First-principles data

Formula; Symmetry; System; expt.; Theory; Remark; Result
orthorhombic Ga₃PAs₂; C222₁, orthorhombic; (1 1 0) slab, film thickness 15.9 Å; -; PET-MAD-S 1.6 (machine-learned potential); -; surface energy 1.19 J/m2
TiMnIrGe; F-43m; (110) surface, 8.4 Å film; -; PBEsol; -; E_vac − EF 4.45 eV
tetragonal MgCd₄O₅; I4/m, tetragonal; -; -; r2SCAN; -; calculated smallest direct gap 1.721 eV
hexagonal KPbBi; P6₃mc, hexagonal; (10-10) slab, film thickness 4.0 Å; -; r2SCAN; -; surface energy 0.36 J/m2
CaPdCuGa; R3m; (11-20) surface, 12.8 Å film; -; PBEsol; -; surface energy 1.19 J/m2
Mg2Y3Sc; P4/mmm; neutral Y-on-Sc antisite, 54-atom cell, from the pure elements; -; HSE06; doubtful: it includes the strain energy of another functional's geometry; E_form 0.15 eV
Y3CoTe; P21/m; (110) surface, 3.5 Å film; -; PBEsol; -; near-Fermi-level density of states (DOS, window half-width ≈ 0.2 eV) 1.046 states/eV per atom
ScCo4Sb2; P42/mnm; (100) surface, 3.6 Å film; -; BEEF-vdW; doubtful: it includes the strain energy of another functional's geometry; surface energy 1.27 J/m2
tetragonal Ta₂Nb₂Mn; I4/mmm, tetragonal; (1 0 1) slab, film thickness 12.4 Å; -; r2SCAN; -; E_vac − EF 3.45 eV
rhombohedral Cu₂Sb₃; R-3c, rhombohedral; (11-20) slab, film thickness 14.0 Å; -; PBEsol; doubtful; near-Fermi-level density of states (DOS, window half-width ≈ 0.2 eV) 0.365 states/eV per atom
CdHg5O6; P-1; -; -; rev-vdW-DF2; -; electron effective mass 0.96 m₀
Na3H2I; Immm; (010) surface, 9.4 Å film; -; HSE06; -; surface energy 0.21 J/m2
9R copper; -; (0001) slab, film thickness 12.4 Å; -; HSEsol; -; near-Fermi-level density of states (DOS, window half-width ≈ 0.2 eV) 0.249 states/eV per atom
orthorhombic LaYZn₄Ga₄; Cmmm, orthorhombic; -; -; r2SCAN; -; "near-Fermi-level density of states (DOS, window half-width ≈ 0.4 eV) 0.298 states/eV per atom; alloy formation enthalpy from the I4/mmm parent compounds YZn₂Ga₂ and LaZn₂Ga₂ 5.481 meV per atom"
tetragonal GaAl₄Sb₅; I-4, tetragonal; neutral Ga-on-Al antisite defect, 30-atom supercell, referenced to the pure elements; -; r2SCAN; doubtful: it includes the strain energy of another functional's geometry; E_form 0.06 eV
RbCu2I3; Pnma; Sr substituting for Rb, 1 in 8; -; r2SCAN; -; "a-axis length 14.27 Å; b-axis lattice constant 5.170 Å; c 11.14 Å; ⟨d⟩ from the doped site to its 10 NNs 3.766 Å; relative change in volume per atom -0.975 %"
cubic TiCu₂Al; Fm-3m, cubic; (1 1 0) slab, film thickness 6.3 Å; -; HISS; -; E_vac − EF 4.66 eV
trigonal MoSi₅C₆; P3m1, trigonal; -; -; r2SCAN+SOC; -; near-Fermi-level density of states (DOS, window half-width ≈ 0.4 eV) 0.170 states/eV per atom
orthorhombic Zn₇S₃Te₄; Imm2, orthorhombic; -; -; Stillinger-Weber (force field); -; bulk modulus K 86 GPa
trigonal GeBi₄Te₇; P-3m1, trigonal; Te-site Se (site 3 of 4), 3.57% Se-doped; undoped GeBi4Te7 (P-3m1): band gap 0.21 eV (electrical resistivity); r2SCAN+rVV10; -; "calculated largest energy gap near the Fermi level 0.762 eV; calculated energy separation between the highest filled and lowest empty states 0.762 eV"
tetragonal Y₂Au₃Zn₄Al; P-4m2, tetragonal; Zn-site Ag (site 3 of 3), sublattice concentration 1/16; -; TM; doubtful: it includes the strain energy of another functional's geometry; energy of substitution 0.61 eV
monoclinic strontium mononitride; C2/m, monoclinic; (1 1 0) slab, film thickness 9.0 Å; -; PBEsol; -; near-Fermi-level density of states (DOS, window half-width ≈ 0.2 eV) 0.781 states/eV per atom
hexagonal Y₄As₃Te; P6₃/mmc, hexagonal; -; -; PBEsol; -; near-Fermi-level density of states (DOS, window half-width ≈ 0.4 eV) 0.243 states/eV per atom
In3Al3P4As2; P3m1; neutral P vacancy (site 3 of 4), 36-atom cell; -; HSE06; doubtful; total spin moment ms of the cell 1 μB